compound & case & functional & remark & result \\
\hline
hydroxylated low-quartz SiO2(0001) with 9.7 geminal Si-OH per nm² & etch step (*O)2SiF(OH) + HF(g) → (*O)SiF2(OH) + *OH (HF breaking the Si-O back bond), simulation cell with a 1.44 nm² cross-section parallel to the surface & rev-vdW-DF2//r2SCAN+rVV10 & r2SCAN+rVV10 missed its lab check on barriers & intrinsic barrier from the adsorbed state 1.63 eV; energy of the TS referenced to the separated reactants 1.11 eV; reverse activation energy 1.11 eV \\
Si(110)-H surface & reaction Si2H6(g) + H* → Si2H5* + H2(g) (exchange with a surface group; the molecule's Si atom gives one of its own H atoms to the leaving group, and takes the surface's) at a surface Si atom, cell cross-section 1.25 nm² parallel to the surface & rev-vdW-DF2//r2SCAN+rVV10 & not checked against measurements & forward reaction barrier from the adsorbed state 2.02 eV; apparent barrier referenced to separated reactants 1.78 eV; reverse reaction barrier relative to the adsorbed product state 2.10 eV; overall kinetic barrier for reaction and desorption (largest cumulative climb between any state and a later one) 2.02 eV \\